Calculated properties

the gas-phase reaction Ta(NtBu)(OMe)3 → Ta(NtBu)(OMe)2 + OMe
functional: r²SCAN-D4//PBE0-D3(BJ)
remark: not checked against measurements
bond dissociation enthalpy (BDE) at 298 K: 453.4 kJ mol⁻¹

gas-phase reaction ZrCp2Br2 → ZrCp2Br + Br
functional: CCSD(T)//PBE0-D3(BJ)
remark: not checked against measurements
bond dissociation enthalpy (BDE) at 298 K: 363.4 kJ mol⁻¹

gas-phase reaction Hf(NMe2)3(OCH2CF3) → Hf(NMe2)3 + OCH2CF3
functional: CCSD(T)//PBE0-D3(BJ)
remark: not checked against measurements
bond dissociation enthalpy (BDE) at 298 K: 535.3 kJ mol⁻¹

gas-phase reaction Si(OMe)3(OSiH3) → Si(OMe)2(OSiH3) + OMe
functional: ωB97M-V//PBE0-D3(BJ)
remark: not checked against measurements
bond dissociation enthalpy (BDE) at 298 K: 520.4 kJ mol⁻¹
reaction Gibbs free energy at 298 K and 1 bar: 465 kJ mol⁻¹
reaction Gibbs free energy at 500 K and 1 bar: 427 kJ mol⁻¹
reaction Gibbs free energy at 700 K and 1 bar: 388 kJ mol⁻¹

the gas-phase reaction Hf(CF3)(NMe2)3 → Hf(CF3)(NMe2)2 + NMe2
functional: PBE0-D3(BJ)
remark: not checked against measurements; a species has a lower, rearranged form
bond dissociation enthalpy (BDE) at 298 K: 402.0 kJ mol⁻¹
entropy of reaction at 298 K and 1 bar: 207 J/(mol K)

the gas-phase reaction TiCl3(iPr-amd) → TiCl3 + iPr-amd, iPr-amd: N,N'-diisopropylacetamidinato
functional: PBE0-D3(BJ)
remark: not checked against measurements
bond dissociation enthalpy (BDE) at 298 K: 336.6 kJ mol⁻¹
entropy of reaction at 298 K and 1 bar: 204 J/(mol K)

gas-phase reaction PbEt4 → PbEt3 + Et
functional: PBE0-D3(BJ)
bond dissociation enthalpy (BDE) at 298 K: 204.7 kJ mol⁻¹
entropy of reaction at 298 K and 1 bar: 179 J/(mol K)

gas-phase reaction AlMe2(NMe2) → AlMe2 + NMe2
functional: ωB97M-V//PBE0-D3(BJ)
remark: not checked against measurements
bond dissociation enthalpy (BDE) at 298 K: 405.5 kJ mol⁻¹
reaction Gibbs free energy at 298 K and 1 bar: 350 kJ mol⁻¹
reaction Gibbs free energy at 500 K and 1 bar: 312 kJ mol⁻¹
reaction Gibbs free energy at 700 K and 1 bar: 275 kJ mol⁻¹

gas-phase reaction Sc(OH)3 → Sc(OH)2 + OH
functional: r²SCAN-D4//PBE0-D3(BJ)
remark: not checked against measurements
bond dissociation enthalpy (BDE) at 298 K: 515.9 kJ mol⁻¹

gas-phase reaction VO(NMe2)3 → VO(NMe2)2 + NMe2
functional: r²SCAN-D4//PBE0-D3(BJ)
remark: not checked against measurements
bond dissociation enthalpy (BDE) at 298 K: 283.5 kJ mol⁻¹

gas-phase reaction WCl5(OEt) → WCl5 + OEt
functional: r²SCAN-D4//PBE0-D3(BJ)
remark: not checked against measurements; spin-orbit coupling is treated only roughly
bond dissociation enthalpy (BDE) at 298 K: 282.3 kJ mol⁻¹

the gas-phase reaction GaMe2(SiH3) → GaMe(SiH3) + Me
functional: ωB97M-V//PBE0-D3(BJ)
remark: not checked against measurements
bond dissociation enthalpy (BDE) at 298 K: 307.6 kJ mol⁻¹
reaction Gibbs free energy at 298 K and 1 bar: 264 kJ mol⁻¹
reaction Gibbs free energy at 500 K and 1 bar: 233 kJ mol⁻¹
reaction Gibbs free energy at 700 K and 1 bar: 202 kJ mol⁻¹